Computed values

tetragonal Sr4HgF10 (strontium mercury fluoride) (I4/m) / r2SCAN / modulus of the mercury nuclear quadrupole coupling e²Qq/h 1.13 MHz / highest nuclear quadrupole resonance frequency of mercury 0.565 MHz
tetragonal CuGaCl4 (copper gallium chloride) (P-42c), neutral Ga vacancy, Ga-rich / r2SCAN / unrelaxed defect formation energy 5.74 eV
monoclinic Sn2SiSe4 (Cm) / r2SCAN+rVV10 shifted to the HSE06 gap / direct optical absorption coefficient α at λ = 589 nm 26 per μm
monoclinic Tl2Pm2US6 (thallium promethium uranium sulfide) (C2/m) / r2SCAN+rVV10 (remark: 4f levels left out) / formation energy with SOC -1.661 eV per atom
orthorhombic RuSbAs (Pmn2_1) / HSE06+SOC / undoped a-axis Seebeck coefficient at 300 K 41 uV/K / undoped a-axis Seebeck coefficient at 600 K -14 uV/K / undoped a-axis Seebeck coefficient at 900 K -46 uV/K / Seebeck tensor component Sbb at 300 K without doping 214 uV/K / Seebeck tensor component Sbb at 600 K without doping 85 uV/K / Seebeck tensor component Sbb at 900 K without doping 37 uV/K
triclinic Ba3Al4O9 (barium aluminum oxide) (P-1), Ti replacing Al, 2i site, fractional coordinates 0.26, 0.72, 0.43, growth regime where this defect forms most readily / r2SCAN with HSE06 band edges (remark: further charges may be stable) / midgap formation energy -0.83 eV
Pt(111) on Ga-ended Ti2GaC(0001) (211 MAX structure) / r2SCAN+rVV10 (remark: this method failed its lab check) / work of separation 4.21 J m⁻² / effective work of adhesion min(W_sep, 2γ_metal) 3.73 J m⁻²
tetragonal LaAuSb2 (lanthanum gold antimonide) (P4/nmm) / PBE / single-crystal elastic constant C11 107 GPa / single-crystal elastic constant C12 46.4 GPa / single-crystal elastic constant C13 50.6 GPa / single-crystal elastic constant C33 81.1 GPa